Simulation summary

When a sheet of ordered Zr0.5Ti0.5Se2 (+1.6% biaxial strain in its plane) is calculated with PBE, the mean distance to the nearest neighbour is 2.616 Å, the height between the outermost atoms is 3.123 Å, the shortest distance from Zr to its first shell of neighbours is 2.695 Å and the longest distance from Zr to its first shell of neighbours is 2.698 Å.
When C15 Co2Zr in Fd-3m, #227 (on the lattice of ZrCr2) is calculated with PBEsol, the mean distance to the nearest neighbour is 2.637 Å and the mean distance from the Co site to its 6 nearest neighbours is 2.493 Å.